Calculated properties

With the study of a defect (r²SCAN+rVV10, against HSE06's band edges), we obtain for Zn at an interstitial site in Cd8Te7Se (space group F-43m) a formation energy of the defect with the Fermi level at mid-gap, under growth conditions that favour it of 1.10 eV and a midgap interstitial formation energy E_form relative to the elemental phase of 0.90 eV.
Calculations on Sm2CuS (space group Cmcm) with r²SCAN yield a cell volume per atom of 23.0 A^3/atom.